DFT results

r2SCAN+rVV10 gives AgCd2GaTe4 in I-42m an rms displacement of Te along c at 298 K of 0.132 Å and a Te RMS displacement ⊥ c at 298 K of 0.128 Å.
DFT (r2SCAN) predicts that the Ca-Ni-Ga compound CaNiGa2 in Cmcm, #63 has an rms displacement of Ga along the a axis at 298 K of 0.084 Å, an rms displacement of Ga along the b axis at 298 K of 0.116 Å and an rms displacement of Ga along c at 298 K of 0.081 Å.
DFT (r2SCAN) gives Sr2Ca2P2O in I4/mmm an rms displacement of O along c at 298 K of 0.114 Å and an O RMS displacement ⊥ c at 298 K of 0.073 Å.
r2SCAN+U predicts that Co2B2O5 in P-1 has an rms displacement of O along the a axis at 298 K of 0.099 Å, an rms displacement of O along the b axis at 298 K of 0.081 Å and an rms displacement of O along c at 298 K of 0.081 Å.
DFT (r2SCAN) predicts that PdGaTeO6 in C2/c, #15 has an rms displacement of Te along the a axis at 298 K of 0.053 Å, an rms displacement of Te along the b axis at 298 K of 0.051 Å, an rms displacement of Te along c at 298 K of 0.060 Å, an rms displacement of O along the a axis at 298 K of 0.072 Å, an rms displacement of O along the b axis at 298 K of 0.071 Å and an rms displacement of O along c at 298 K of 0.078 Å.
r2SCAN+U predicts that CrAsO4 in Imma has an rms displacement of Cr along the a axis at 298 K of 0.063 Å, an rms displacement of Cr along the b axis at 298 K of 0.058 Å, an rms displacement of Cr along c at 298 K of 0.063 Å, an rms displacement of As along the a axis at 298 K of 0.069 Å, an rms displacement of As along the b axis at 298 K of 0.058 Å and an rms displacement of As along c at 298 K of 0.061 Å.
r2SCAN+rVV10 gives K2MnSe2 (potassium manganese selenide) in Ibam, #72 an rms displacement of K along the a axis at 298 K of 0.163 Å, an rms displacement of K along the b axis at 298 K of 0.156 Å, an rms displacement of K along c at 298 K of 0.147 Å, an rms displacement of Mn along the a axis at 298 K of 0.127 Å, an rms displacement of Mn along the b axis at 298 K of 0.132 Å and an rms displacement of Mn along c at 298 K of 0.116 Å.
DFT (r2SCAN) gives PdSeO4 in C2/c, #15 an rms displacement of Pd along the a axis at 298 K of 0.098 Å, an rms displacement of Pd along the b axis at 298 K of 0.125 Å, an rms displacement of Pd along c at 298 K of 0.097 Å, an rms displacement of Se along the a axis at 298 K of 0.088 Å, an rms displacement of Se along the b axis at 298 K of 0.126 Å and an rms displacement of Se along c at 298 K of 0.094 Å.
DFT (r2SCAN) gives Zn3Mo2O9 in P21/m an rms displacement of O along the a axis at 298 K of 0.132 Å, an rms displacement of O along the b axis at 298 K of 0.128 Å and an rms displacement of O along c at 298 K of 0.130 Å.
DFT (r2SCAN) predicts that BaSbAsO6 in P312, #149 has an rms displacement of O along c at 298 K of 0.094 Å and an O RMS displacement ⊥ c at 298 K of 0.086 Å.
r2SCAN+rVV10 gives CdTe (cadmium telluride) in P6_422, #181 an rms displacement of Cd along c at 298 K of 0.143 Å, a Cd RMS displacement ⊥ c at 298 K of 0.174 Å, an rms displacement of Te along c at 298 K of 0.118 Å and a Te RMS displacement ⊥ c at 298 K of 0.130 Å.
DFT (r2SCAN) gives dravite (NaMg3Al6Si6O18(BO3)3(OH)4) an rms displacement of Na along c at 298 K of 0.092 Å, a Na RMS displacement ⊥ c at 298 K of 0.150 Å, an rms displacement of Mg along c at 298 K of 0.082 Å, a Mg RMS displacement ⊥ c at 298 K of 0.066 Å, an rms displacement of Al along c at 298 K of 0.062 Å and an Al RMS displacement ⊥ c at 298 K of 0.061 Å.
DFT (r2SCAN) gives In3O3N in R-3m, #166 an rms displacement of In along c at 298 K of 0.067 Å, an In RMS displacement ⊥ c at 298 K of 0.070 Å, an rms displacement of O along c at 298 K of 0.079 Å, an O RMS displacement ⊥ c at 298 K of 0.077 Å, an rms displacement of N along c at 298 K of 0.068 Å and a N RMS displacement ⊥ c at 298 K of 0.075 Å.
DFT (r2SCAN) predicts that LiPr2(CN2)2F3 in C2/c, #15 has an rms displacement of Li along the a axis at 298 K of 0.155 Å, an rms displacement of Li along the b axis at 298 K of 0.149 Å, an rms displacement of Li along c at 298 K of 0.209 Å, an rms displacement of Pr along the a axis at 298 K of 0.072 Å, an rms displacement of Pr along the b axis at 298 K of 0.071 Å and an rms displacement of Pr along c at 298 K of 0.073 Å.
r2SCAN+rVV10 predicts that CdIn4Br6 (cadmium indium bromide) in P4/mnc, #128 has an rms displacement of Cd along c at 298 K of 0.140 Å, a Cd RMS displacement ⊥ c at 298 K of 0.156 Å, an rms displacement of In along c at 298 K of 0.224 Å, an In RMS displacement ⊥ c at 298 K of 0.202 Å, an rms displacement of Br along c at 298 K of 0.153 Å and a Br RMS displacement ⊥ c at 298 K of 0.153 Å.
DFT (r2SCAN) gives SmZnPO in R-3m, #166 an rms displacement of O along c at 298 K of 0.075 Å and an O RMS displacement ⊥ c at 298 K of 0.079 Å.
r2SCAN+U predicts that monoclinic KCrF3 has an rms displacement of K along the a axis at 298 K of 0.146 Å, an rms displacement of K along the b axis at 298 K of 0.143 Å, an rms displacement of K along c at 298 K of 0.144 Å, an rms displacement of Cr along the a axis at 298 K of 0.091 Å, an rms displacement of Cr along the b axis at 298 K of 0.096 Å and an rms displacement of Cr along c at 298 K of 0.095 Å.
DFT (r2SCAN) predicts that KNaZnP2O7 in P21/c has an rms displacement of O along the a axis at 298 K of 0.122 Å, an rms displacement of O along the b axis at 298 K of 0.126 Å and an rms displacement of O along c at 298 K of 0.136 Å.
DFT (r2SCAN) predicts that scheelite-type BaWO4 has an rms displacement of Ba along c at 298 K of 0.089 Å, a Ba RMS displacement ⊥ c at 298 K of 0.098 Å, an rms displacement of W along c at 298 K of 0.098 Å, a W RMS displacement ⊥ c at 298 K of 0.085 Å, an rms displacement of O along c at 298 K of 0.120 Å and an O RMS displacement ⊥ c at 298 K of 0.119 Å.
DFT (r2SCAN) predicts that Dy3CuGeS7 in P6_3, #173 has an rms displacement of Dy along c at 298 K of 0.098 Å, a Dy RMS displacement ⊥ c at 298 K of 0.085 Å, an rms displacement of Cu along c at 298 K of 0.141 Å, a Cu RMS displacement ⊥ c at 298 K of 0.089 Å, an rms displacement of Ge along c at 298 K of 0.074 Å and a Ge RMS displacement ⊥ c at 298 K of 0.084 Å.
DFT (r2SCAN) predicts that Sr2Al2GeO7 in P21 has an rms displacement of Ge along the a axis at 298 K of 0.068 Å, an rms displacement of Ge along the b axis at 298 K of 0.067 Å, an rms displacement of Ge along c at 298 K of 0.068 Å, an rms displacement of O along the a axis at 298 K of 0.084 Å, an rms displacement of O along the b axis at 298 K of 0.093 Å and an rms displacement of O along c at 298 K of 0.093 Å.
DFT (r2SCAN) gives CuGeON in Pmc2_1, #26 an rms displacement of Cu along the a axis at 298 K of 0.109 Å, an rms displacement of Cu along the b axis at 298 K of 0.084 Å, an rms displacement of Cu along c at 298 K of 0.091 Å, an rms displacement of Ge along the a axis at 298 K of 0.065 Å, an rms displacement of Ge along the b axis at 298 K of 0.067 Å and an rms displacement of Ge along c at 298 K of 0.074 Å.
DFT (r2SCAN) gives NaZnHSe in R-3m, #166 an rms displacement of Se along c at 298 K of 0.140 Å and a Se RMS displacement ⊥ c at 298 K of 0.098 Å.
r2SCAN+U gives Rb2KNi2F7 (rubidium potassium nickel fluoride) in I4/mmm, #139 an rms displacement of F along c at 298 K of 0.108 Å and a F RMS displacement ⊥ c at 298 K of 0.110 Å.
r2SCAN+U gives NaVO2 in C2/m an rms displacement of Na along the a axis at 298 K of 0.089 Å, an rms displacement of Na along the b axis at 298 K of 0.089 Å, an rms displacement of Na along c at 298 K of 0.083 Å, an rms displacement of V along the a axis at 298 K of 0.059 Å, an rms displacement of V along the b axis at 298 K of 0.057 Å and an rms displacement of V along c at 298 K of 0.064 Å.
DFT (r2SCAN) predicts that double perovskite Sr2GdSbO6 has an rms displacement of Sr along the a axis at 298 K of 0.085 Å, an rms displacement of Sr along the b axis at 298 K of 0.087 Å, an rms displacement of Sr along c at 298 K of 0.086 Å, an rms displacement of Gd along the a axis at 298 K of 0.063 Å, an rms displacement of Gd along the b axis at 298 K of 0.062 Å and an rms displacement of Gd along c at 298 K of 0.064 Å.
r2SCAN+rVV10 predicts that YAuSe2 (yttrium gold selenide) in Pmn2_1, #31 has an rms displacement of Y along the a axis at 298 K of 0.102 Å, an rms displacement of Y along the b axis at 298 K of 0.122 Å, an rms displacement of Y along c at 298 K of 0.129 Å, an rms displacement of Au along the a axis at 298 K of 0.195 Å, an rms displacement of Au along the b axis at 298 K of 0.161 Å and an rms displacement of Au along c at 298 K of 0.151 Å.
r2SCAN+U gives Tb2Co(SO4)2(TeO3)2 in P-1, #2 an rms displacement of Tb along the a axis at 298 K of 0.083 Å, an rms displacement of Tb along the b axis at 298 K of 0.078 Å, an rms displacement of Tb along c at 298 K of 0.080 Å, an rms displacement of Co along the a axis at 298 K of 0.083 Å, an rms displacement of Co along the b axis at 298 K of 0.088 Å and an rms displacement of Co along c at 298 K of 0.080 Å.
r2SCAN+rVV10 gives Li2HgGeSe4 in I-42m, #121 an rms displacement of Se along c at 298 K of 0.131 Å and a Se RMS displacement ⊥ c at 298 K of 0.127 Å.
DFT (r2SCAN) predicts that Hf6O in R-3 has an rms displacement of Hf along c at 298 K of 0.062 Å, a Hf RMS displacement ⊥ c at 298 K of 0.065 Å, an rms displacement of O along c at 298 K of 0.068 Å and an O RMS displacement ⊥ c at 298 K of 0.071 Å.
DFT (r2SCAN) gives Mg2ZnP2 (magnesium zinc phosphide) in P3m1, #156 an rms displacement of Mg along c at 298 K of 0.105 Å, a Mg RMS displacement ⊥ c at 298 K of 0.112 Å, an rms displacement of Zn along c at 298 K of 0.126 Å, a Zn RMS displacement ⊥ c at 298 K of 0.097 Å, an rms displacement of P along c at 298 K of 0.092 Å and a P RMS displacement ⊥ c at 298 K of 0.088 Å.
DFT (r2SCAN) gives bandylite (Cu[B(OH)4]Cl) an rms displacement of Cu along c at 298 K of 0.140 Å, a Cu RMS displacement ⊥ c at 298 K of 0.078 Å, an rms displacement of H along c at 298 K of 0.188 Å, a H RMS displacement ⊥ c at 298 K of 0.157 Å, an rms displacement of B along c at 298 K of 0.123 Å and a B RMS displacement ⊥ c at 298 K of 0.079 Å.